Simulation summary

tetragonal LiYTe₂ (I4₁/amd, #141) / HSE / theoretical band gap 1.59 eV
monoclinic K₂ZnCdSTe₂ (Cm, #8) / HSE / theoretical band gap 2.49 eV